First-principles data

GGA-PBEsol run on BaGa2LaPd2 in P-3m1 (remark: without LO-TO splitting) finished: top zone-centre optical mode = 175 cm⁻¹